{"formula": "substitutional Cu on a Mo site at the tetragonal MoSi2(110)/bilayer-graphene coincidence interface", "case": "one solute per 0.71 nm² of interface, 4:13 surface-cell match, rotation angle 13.9°, graphene under 2.1% and 1.8% in-plane strain", "xc": "r²SCAN+rVV10", "remark": "not checked against measurements; an idealized interface, with no sites tried inside the graphene", "E_seg^FS, substitutional solute from bulk MoSi2 to the MoSi2 fracture surface (negative = bound) [eV]": -3.12}